According to HSE06 hybrid DFT, ZnFeTa₄(101) surface (space group P4/mcc) (3.9 Å thick film) (remark: doubtful: it includes the strain energy of another functional's geometry) has a γ_surf of 2.62 J m-2.
At the r2SCAN meta-GGA level, a neutral F vacancy (site 1 of 2) in Cs2NaVF6 (space group R-3m) (40-atom cell) shows a net spin magnetization integrated over the cell of 9 Bohr magnetons and a largest single-site spin moment (m_max) of 2.123 Bohr magnetons.
According to CHGNet 0.3.0 (machine-learned potential), Bi₂FeF₈(110) surface (space group C2/m) (11.5 Å thick film) has a γ_surf of 0.40 J m-2.
According to r2SCAN meta-GGA, a strontium atom occupying an yttrium lattice site (Sr_Y) (15-fold site) in Sn₃Y₅ (space group P6₃/mcm) (1 of 20 replaced) has a ΔE_sub of 0.63 eV.
At the r²SCAN+rVV10 level, HfNi₂Ge₂(100) surface (space group I4/mmm) (7.6 Å thick film) shows an E_vac − E_F of 4.72 eV.
At the DFT (PBEsol) level, Ni₂PdP(001) surface (space group Cmcm) (9.7 Å thick film) shows an electronic DOS in a window of about ±0.2 eV centered on the Fermi energy of 0.574 states/eV per atom.
At the PET-MAD-S 1.6+D3(BJ) (machine-learned potential) level, InGaSe2Te2 (space group P1) shows a Voigt–Reuss–Hill shear modulus of 15.40 GPa, a Hill Young's modulus E_H of 39.67 GPa, a max. Γ phonon freq. (computed cell) of 244.7 cm⁻¹, a ν_H of 0.288, an aggregate compressional wave velocity V_P of 3.005 km/s and an isotropic aggregate V_S of 1.639 km/s.
At the r2SCAN meta-GGA level, GaZn₈Ni₆(0001) surface (space group R3̄) (9.7 Å thick film) shows an electronic DOS in a window of about ±0.2 eV centered on the Fermi energy of 0.596 states/eV per atom.
According to r2SCAN meta-GGA, ilmenite-type MgSnO3 (space group R-3) has a single-crystal elastic constant C44 of 78.35 GPa, a ν_H of 0.275, an aggregate compressional wave velocity V_P of 7.016 km/s, an isotropic aggregate V_S of 3.908 km/s and a θ_D from elastic constants of 577.7 K.
According to MACE-MPA-0 (machine-learned potential), MgZrSn (space group P4/nmm) has a heat of formation of -0.33 eV per atom.
At the DFT-LDA level, Ag substituting for Ir in BaIrNiCu (space group R3m) (1 in 8) shows an electronic DOS in a window of about ±0.4 eV centered on the Fermi energy of 0.847 states/eV per atom.
According to r2SCAN meta-GGA, Ga₂ZnAu₂La(112̄0) surface (space group P3̄m1) (6.6 Å thick film) has a ⟨d_NN⟩ of 2.690 angstrom, a geometric slab thickness excluding atomic radii of 4.819 angstrom and a minimum interatomic distance of 2.561 angstrom.
According to DFT (PBEsol), Ga substituting for Cd in Cs2CdNiF6 (space group Fm-3m) (1 in 4) (remark: not the ground state) has a net spin magnetization integrated over the cell of 7 Bohr magnetons and a largest single-site spin moment (m_max) of 1.620 Bohr magnetons.
According to r2SCAN meta-GGA, Ca₂SrO₃(101̄0) surface (space group P3̄m1) (6.0 Å thick film) has a calculated band gap E_g of 0.89 eV.
At the HSE06 hybrid DFT level, AlFe₂W (space group P4/mmm) shows an electronic DOS in a window of about ±0.2 eV centered on the Fermi energy of 0.440 states/eV per atom and an average electron speed at the Fermi level of 4.062 10⁵ m/s.
At the vdW-DF2 level, ScGdO₃ (space group Pnma) shows a largest single-site spin moment (m_max) of 6.758 Bohr magnetons.
According to r2SCAN meta-GGA, In₄Au₅Ag₃Mg₂Ca₂ (space group Cm) has a heat of formation of -0.45 eV per atom.
According to N12-SX, CdPb₂Te₃(112̄0) surface (space group P3̄m1) (11.1 Å thick film) has an EA of 3.63 eV.
At the rVV10 level, a 2D slab of As₂S₂Se (space group P2₁/c) (layer number N = 1) shows a calculated E_g (direct) of 1.942 eV.
At the r2SCAN meta-GGA level, NiK₂O₂(110) surface (space group I4/mmm) (11.1 Å thick film) shows a net magnetization of 0.40 μ_B/atom.
At the r²SCAN+rVV10 level, a neutral F interstitial in Ca6FeN5 (space group P63/mcm) (24-atom cell) shows a net spin magnetization integrated over the cell of 5 Bohr magnetons and a largest single-site spin moment (m_max) of 2.225 Bohr magnetons.
At the GAM level, SnPbSSe(010) surface (space group Cm) (10.6 Å thick film) (remark: doubtful: it includes the strain energy of another functional's geometry) shows a γ_surf of 0.24 J m-2.
At the HSE06 hybrid DFT level, a gold atom occupying a copper lattice site (Au_Cu) (site 2 of 2) in SnCu₃ (space group I4/mmm) (1 of 24 replaced) shows an electronic DOS in a window of about ±0.4 eV centered on the Fermi energy of 0.216 states/eV per atom.
At the HSE06 hybrid DFT level, neutral interstitial aluminum (Alᵢ) in Al₄Y₄O₁₁ (space group Pm) (periodic cell with 38 atoms) shows a displacement d_max of the most displaced host atom of 0.343 angstrom.